* Zr$_3$TiMn$_8$ (space group P3m1, #156): r²SCAN per-atom electron population of the occupied Zr(4d) states 3.3, Zr 4d-band center vs. E$_F$ (occupied states) -1.71 eV, per-atom electron population of the occupied Ti(3d) states 2.9, Ti 3d-band center vs. E$_F$ (occupied states) -1.22 eV, per-atom electron population of the occupied Mn(3d) states 5.6, Mn 3d-band center vs. E$_F$ (occupied states) -2.80 eV
* K$_3$Eu(AsO$_4$)$_2$ (space group P2$_1$/m, #11): r²SCAN per-atom electron population of the occupied As(4s) states 0.5, centre of gravity of the occupied As 4s states with respect to the top of the valence band -7.73 eV, per-atom electron population of the occupied As(4p) states 1.2, centre of gravity of the occupied As 4p states with respect to the top of the valence band -4.30 eV, per-atom electron population of the occupied O(2p) states 5.0, centre of gravity of the occupied O 2p states with respect to the top of the valence band -1.97 eV
* KC2O2N7 (space group P21/c): r²SCAN per-atom electron population of the occupied K(3p) states 6.0, centre of gravity of the occupied K 3p states with respect to the top of the valence band -11.59 eV, per-atom electron population of the occupied C(2p) states 2.1, centre of gravity of the occupied C 2p states with respect to the top of the valence band -5.69 eV, per-atom electron population of the occupied O(2p) states 4.4, centre of gravity of the occupied O 2p states with respect to the top of the valence band -3.60 eV
* C$_3$H$_{10}$NBr (space group P2$_1$/m, #11): r2SCAN+rVV10 per-atom electron population of the occupied Br(4p) states 5.7, centre of gravity of the occupied Br 4p states with respect to the top of the valence band -0.29 eV
* Fe$_2$Pd$_8$Sb (space group C2/m, #12): r²SCAN per-atom electron population of the occupied Sb(5p) states 3.2, Sb 5p-band center vs. E$_F$ (occupied states) -4.64 eV
* Y3IrGa3Ge2 (space group P-62m): r²SCAN per-atom electron population of the occupied Ga(4p) states 2.2, Ga 4p-band center vs. E$_F$ (occupied states) -3.93 eV, per-atom electron population of the occupied Ge(4s) states 1.3, Ge 4s-band center vs. E$_F$ (occupied states) -9.22 eV, per-atom electron population of the occupied Ge(4p) states 3.0, Ge 4p-band center vs. E$_F$ (occupied states) -3.12 eV
* ScZr$_2$FeCu$_2$Al$_3$ (space group Amm2, #38): r²SCAN per-atom electron population of the occupied Sc(3d) states 1.8, Sc 3d-band center vs. E$_F$ (occupied states) -1.82 eV, per-atom electron population of the occupied Zr(4d) states 3.2, Zr 4d-band center vs. E$_F$ (occupied states) -1.80 eV, per-atom electron population of the occupied Fe(3d) states 6.9, Fe 3d-band center vs. E$_F$ (occupied states) -2.09 eV
* ZnNiAu$_2$O$_6$ (space group C2/c, #15): r2SCAN+U per-atom electron population of the occupied Zn(3d) states 9.9, Zn 3d-band center vs. E$_F$ (occupied states) -4.98 eV, per-atom electron population of the occupied Ni(3d) states 8.1, Ni 3d-band center vs. E$_F$ (occupied states) -3.27 eV, per-atom electron population of the occupied Au(5d) states 8.6, Au 5d-band center vs. E$_F$ (occupied states) -4.39 eV
* Heusler Ni2MnSb (space group Fm-3m): r²SCAN per-atom electron population of the occupied Ni(3d) states 9.0, Ni 3d-band center vs. E$_F$ (occupied states) -2.13 eV, per-atom electron population of the occupied Mn(3d) states 5.6, Mn 3d-band center vs. E$_F$ (occupied states) -3.24 eV, per-atom electron population of the occupied Sb(5s) states 1.6, Sb 5s-band center vs. E$_F$ (occupied states) -11.21 eV
* Ba$_4$Zr$_3$O$_{10}$ (space group I4/mmm, #139): r²SCAN per-atom electron population of the occupied Ba(5p) states 5.9, centre of gravity of the occupied Ba 5p states with respect to the top of the valence band -10.63 eV, per-atom electron population of the occupied Zr(4d) states 1.9, centre of gravity of the occupied Zr 4d states with respect to the top of the valence band -2.61 eV, per-atom electron population of the occupied O(2p) states 5.1, centre of gravity of the occupied O 2p states with respect to the top of the valence band -1.52 eV
* BaVN$_3$ (space group Cmcm, #63): r²SCAN per-atom electron population of the occupied Ba(5p) states 5.9, Ba 5p-band center vs. E$_F$ (occupied states) -13.53 eV, per-atom electron population of the occupied V(3d) states 3.4, V 3d-band center vs. E$_F$ (occupied states) -3.87 eV, per-atom electron population of the occupied N(2p) states 3.9, N 2p-band center vs. E$_F$ (occupied states) -4.71 eV
* Mg$_2$AuAlSe$_4$ (space group I-42m, #121): r2SCAN+rVV10 per-atom electron population of the occupied Au(5d) states 9.8, centre of gravity of the occupied Au 5d states with respect to the top of the valence band -2.45 eV, per-atom electron population of the occupied Al(3p) states 1.7, per-atom electron population of the occupied Se(4p) states 5.0, centre of gravity of the occupied Se 4p states with respect to the top of the valence band -2.70 eV
* Pd$_2$ZrSe$_3$ (space group P2$_1$/m, #11): r2SCAN+rVV10 per-atom electron population of the occupied Pd(4d) states 9.1, Pd 4d-band center vs. E$_F$ (occupied states) -2.89 eV, per-atom electron population of the occupied Zr(4d) states 2.9, Zr 4d-band center vs. E$_F$ (occupied states) -2.77 eV, per-atom electron population of the occupied Se(4p) states 4.4, Se 4p-band center vs. E$_F$ (occupied states) -3.27 eV
* Ca$_4$ScAg$_5$ (space group P4/mmm, #123): r²SCAN per-atom electron population of the occupied Sc(3d) states 1.9, Sc 3d-band center vs. E$_F$ (occupied states) -1.63 eV, per-atom electron population of the occupied Ag(4d) states 9.9, Ag 4d-band center vs. E$_F$ (occupied states) -5.11 eV
* TlBi2O4Br (space group P4/mmm): r²SCAN per-atom electron population of the occupied Bi(6p) states 1.5, centre of gravity of the occupied Bi 6p states with respect to the top of the valence band -3.38 eV, per-atom electron population of the occupied Br(4p) states 5.6, centre of gravity of the occupied Br 4p states with respect to the top of the valence band -1.68 eV, per-atom electron population of the occupied O(2p) states 4.9, centre of gravity of the occupied O 2p states with respect to the top of the valence band -2.55 eV
* Sc3Fe2Ga6 (space group Pnma): r²SCAN per-atom electron population of the occupied Ga(4p) states 2.4, Ga 4p-band center vs. E$_F$ (occupied states) -3.42 eV